Calculated properties

[MS-PBEl] MgNbPt₂ (P4/mmm) (remark: doubtful): mean Fermi speed = 6.090 10⁵ m/s